First-principles data

Task: estimate the DFT-PBEsol result for CoPd2Ni3 [C2] (-3% uniaxial strain along [001]).
Answer: unit cell dimension a 7.717 Å, lattice parameter b 4.543 Å, c-axis lattice parameter 4.718 Å, ρ 10.42 g/cm³, mean nearest-neighbour distance 2.472 Å and smallest first-neighbour distance of nickel 2.448 Å